Simulation summary

compound & space group & system & theory & remark & result \\
\hline
one Pt atom on free-standing monolayer graphene with a single C vacancy at 4% biaxial stretching & - & - & rev-vdW-DF2 on r2SCAN+rVV10 geometries & the same calculation in r2SCAN+rVV10 missed its lab check & binding energy at the most stable site, relative to the free atom (positive = bound) 8.51 eV; energy of the transition state for crossing the sheet, with the free atom as zero -6.93 eV; energy at the most stable site relative to an adatom on the pristine sheet -6.38 eV; energy at the top of the pass-through path measured from the adatom state on the pristine monolayer -4.80 eV \\
Cu & Fm-3m & Ti-H pair (Ti on Cu's site and interstitial H), 108-site supercell, 1.87 Å apart, sharing 3 host neighbours, H beside 3 Cu & PBEsol on rescaled r2SCAN geometries & not checked against measurements & binding energy of the complex (positive if association is favoured) -0.104 eV \\